Computed values

| Crystal | Symmetry | Theory | EFG asymmetry parameter η at the Si site |
|---|---|---|---|
| monoclinic ordered SrPt₃Ge₀.₅Si₀.₅ | C2/m | DFT-r2SCAN | 0.03 |